DFT results

Task: estimate the HSE06 result for a vacancy–H defect pair (V_Si–H_i) in α-quartz SiO2 (charge +1, spin 1, about C1 symmetry, nucleus: O with 1 O at 1.21 Å, part of the defect and with the most spin).
Answer: N_p↑ − N_p↓ in the atom's PAW sphere 0.841 electrons

Task: estimate the HSE06 result for C on Al's site next to interstitial O in alpha-Al2O3 in R-3c (charge 0, spin 1/2, about C1 symmetry, nucleus: O with 1 C at 1.20 Å, part of the defect, 1.84 Å from the atom with the most spin) (remark: this charge is never the stable one).
Answer: N_p↑ − N_p↓ in the atom's PAW sphere 0.211 electrons

Task: estimate the HSE06 result for a Co dopant on a Zn site in ZnO (charge 0, spin 3/2, about C3v symmetry, nucleus: O with 3 Zn at 1.97 Å and 1 Co at 1.99 Å, 1.99 Å from the atom with the most spin, mean of 4 alike).
Answer: N_p↑ − N_p↓ in the atom's PAW sphere 0.041 electrons

Task: estimate the HSE06 result for an O–P defect pair (O_N–P_Si) in beta-Si3N4 (charge -1, spin 1/2, on the N site with 3 Si at a mean 1.73 Å, about C1 symmetry, nucleus: N with 2 Si at 1.64 to 1.65 Å, 2.45 Å from the atom with the most spin) (remark: this charge is never the stable one).
Answer: N_p↑ − N_p↓ in the atom's PAW sphere 0.059 electrons

Task: estimate the HSE06 result for Cu at an interstitial site in monoclinic HfO2 (charge 0, spin 1/2, about C1 symmetry, nucleus: O with 4 Hf at 2.09 to 2.30 Å and 1 Cu at 2.20 Å, 2.2 Å from the atom with the most spin) (remark: this charge is never the stable one).
Answer: N_p↑ − N_p↓ in the atom's PAW sphere 0.047 electrons

Task: estimate the HSE06 result for a Fe dopant on a Hf site in ordered Hf0.5Zr0.5O2 in Pc (polar orthorhombic phase, Hf and Zr in alternate (001) planes, charge +2, spin 2, about C1 symmetry, nucleus: O with 1 Fe at 1.85 Å, 2 Zr at 2.19 to 2.65 Å and 1 Hf at 2.35 Å, 1.85 Å from the atom with the most spin) (remark: a lower, rearranged state exists; the ground state is unsure).
Answer: N_p↑ − N_p↓ in the atom's PAW sphere -0.009 electrons

Q: What does HSE06 give for a Na dopant on a Ga site in β-Ga2O3 in C2/m (charge -1, spin 1/2, on the Ga site with 6 O at a mean 2.00 Å, about C1 symmetry, nucleus: O with 3 Ga at 1.84 to 1.97 Å, 2.8 Å from the atom with the most spin)?
A: The N_p↑ − N_p↓ in the atom's PAW sphere is 0.050 electrons.